First-principles data

* copper nickel oxide CuNi₂O₄ in C2/c: r2SCAN+U volume 10.1 Å³/atom